First-principles data

According to r2SCAN meta-GGA, Mg2V2O7 (magnesium vanadium oxide) (P21/c) has a theoretical energy band gap of 3.04 eV.